PET-OMAD-S (machine-learned potential) run on AlGa4P3As2 (space group Imm2) finished: θD from the mean sound velocity = 371.6 K